First-principles data

γ-GaSe (R3m), -0.8% uniaxial strain along [11-20] / rVV10 / strain energy per atom: 0.401 meV atom⁻¹ / uniaxial stress (tension positive): -0.630 GPa
palladium(II) hexafluoropalladate(IV) (R-3c), +3.6% shear strain between [1-100] and [11-20] / MACE-MPA-0 (machine-learned potential) / strain energy per atom: 1.217 meV atom⁻¹ / stress in shear: 0.748 GPa
Mo4W5 (P-3m1), +1.5% shear strain between [1-100] and [0001] / CHGNet 0.3.0 (machine-learned potential) / strain energy per atom: 0.520 meV atom⁻¹ / stress in shear: 0.704 GPa
rock salt cadmium monosulfide (Fm-3m), -0.5% uniaxial strain along [110] / PBEsol / strain energy per atom: 0.159 meV atom⁻¹ / uniaxial stress (tension positive): -0.484 GPa
NaLa2TaO6 (P21/c), +3% uniaxial strain along [100] / PET-MAD-S 1.6 (machine-learned potential) / strain energy per atom: 5.597 meV atom⁻¹ / uniaxial stress (tension positive): 4.393 GPa
BeCd2O3 (Imm2), -0.8% biaxial strain in the (001) plane / MS1 / strain energy per atom: 0.631 meV atom⁻¹ / mean in-plane stress (negative in compression): -0.909 GPa
HSbS2 (C2/m), +1.6% biaxial strain in the (010) plane / BEEF-vdW / strain energy per atom: 0.672 meV atom⁻¹ / mean in-plane stress (negative in compression): 0.352 GPa
AlB2N2P (I-4m2), +3% uniaxial strain along [110] / PET-OMAD-S+D3(BJ) (machine-learned potential) / strain energy per atom: 7.562 meV atom⁻¹ / uniaxial stress (tension positive): 8.540 GPa
MnCoPtNi (Pmmm), +1.5% biaxial strain in the (001) plane / MACE-MPA-0 (machine-learned potential) / strain energy per atom: 4.623 meV atom⁻¹ / mean in-plane stress (negative in compression): 3.718 GPa
MnAl5 (P-62m), +1% biaxial strain in the (0001) plane / SCAN / strain energy per atom: 2.635 meV atom⁻¹ / mean in-plane stress (negative in compression): 2.855 GPa
RbNa2H3 (Immm), +0.75% uniaxial strain along [001] / rSCAN / strain energy per atom: 0.041 meV atom⁻¹ / uniaxial stress (tension positive): 0.239 GPa
CdZn3Se3Te (P3m1), +1.5% uniaxial strain along [11-20], other dimensions held / Stillinger-Weber (force field) / strain energy per atom: 2.031 meV atom⁻¹ / uniaxial stress (tension positive): 1.682 GPa
chalcopyrite ZnGeSb2, +3% biaxial strain in the (001) plane / HSE06 / strain energy per atom: 14.12 meV atom⁻¹ / mean in-plane stress (negative in compression): 2.519 GPa
rock salt titanium(III) nitride (Fm-3m), +2% biaxial strain in the (111) plane / GFN1-xTB (tight binding) / strain energy per atom: 9.356 meV atom⁻¹ / mean in-plane stress (negative in compression): 7.287 GPa
BeAg2TiS4 (I-42m), -1% uniaxial strain along [100] / PBEsol / strain energy per atom: 0.209 meV atom⁻¹ / uniaxial stress (tension positive): -0.340 GPa
Rb2TlInO4 (P2/m), +2% biaxial strain in the (010) plane, other dimensions held / TM / strain energy per atom: 7.098 meV atom⁻¹ / mean in-plane stress (negative in compression): 3.633 GPa
Y3ScO6 (R-3), -1% uniaxial strain along [11-20] / MACE-MPA-0 (machine-learned potential) / strain energy per atom: 0.784 meV atom⁻¹ / uniaxial stress (tension positive): -1.729 GPa
GaSiO3 (P-31m), +1.5% shear strain between [0001] and [11-20] / BEEF-vdW / strain energy per atom: 0.383 meV atom⁻¹ / stress in shear: 0.654 GPa
InGaPSb (Pmm2), +1% biaxial strain in the (100) plane / PBEsol / strain energy per atom: 1.944 meV atom⁻¹ / mean in-plane stress (negative in compression): 1.203 GPa
Ga2AlNP2 (I-4m2), -1.5% uniaxial strain along [001] / r2SCAN / strain energy per atom: 1.358 meV atom⁻¹ / uniaxial stress (tension positive): -1.641 GPa
BeCu2SnTe4 (I-4), -2.4% uniaxial strain along [100], other dimensions held / PBEsol / strain energy per atom: 3.827 meV atom⁻¹ / uniaxial stress (tension positive): -1.960 GPa
KMg4Sb3 (R-3m), +3% biaxial strain in the (0001) plane / MACE-MPA-0+D3(BJ) (machine-learned potential) / strain energy per atom: 11.28 meV atom⁻¹ / mean in-plane stress (negative in compression): 2.006 GPa
AgMn2InTe4 (I-42m), +1.5% biaxial strain in the (001) plane / MACE-MPA-0+D3(BJ) (machine-learned potential) / strain energy per atom: 1.307 meV atom⁻¹ / mean in-plane stress (negative in compression): 0.419 GPa
LiGaSeS (I212121), +1.5% biaxial strain in the (001) plane / CHGNet 0.3.0 (machine-learned potential) / strain energy per atom: 0.671 meV atom⁻¹ / mean in-plane stress (negative in compression): 0.324 GPa